Computed values

r²SCAN gives Hf-site Cr (Cr_{Hf}) in baddeleyite-type HfO2 (charge state -1, 3 unpaired electrons) an on-site IFC of Cr (softest axis) of 15.5 eV/Å², a Cr self-force constant in the principal direction of intermediate stiffness of 16.6 eV/Å² and a Cr self-force constant along the stiffest principal axis of 22.3 eV/Å². HSE06 predicts that In-site Cr (Cr_{In}) in c-In2O3 (In site with C2 symmetry, neutral charge state, 3 unpaired electrons) has an on-site IFC of Cr (softest axis) of 13.9 eV/Å², a Cr self-force constant in the principal direction of intermediate stiffness of 17.1 eV/Å² and a Cr self-force constant along the stiffest principal axis of 18.5 eV/Å².